Calculated properties

## ZnInGaO4 (R3m), Na on In's site, ordered model, neutral
HSE06 results
distance from Na to O (the 6th nearest O): 2.43 Å
stretching force constant between Na and O (the 6th nearest O): 0.3 eV/Å²